DFT results

## Sr2RhPtGa4 in Amm2
DFT (r2SCAN) results
mean Bader basin volume (Sr): 19.7 Å³
mean Bader basin volume (Rh): 23.2 Å³
mean Bader basin volume (Pt): 26.4 Å³
mean Bader basin volume (Ga): 20.8 Å³